DFT results

InGaZnO<sub>4</sub> in a low-density amorphous state at 5.53 g/cm³, Zn atom (bonded to 4 O; 3.47 Å from the defect) at an O vacancy holding two H (charge +2; as one H on metal and a hydroxyl; the missing O was bonded to 2 In, 1 Ga and 1 Zn; nearest metals Ga at 1.7 Å, Zn at 2.0 Å, In at 2.6 Å, In at 2.9 Å and Ga at 3.1 Å); HSE06 on r2SCAN geometries (remark: such values missed their lab check; a learned potential made the glass; the sign means little, as η is near 1); ⁶⁷Zn NQCC (C_Q) 22.4 MHz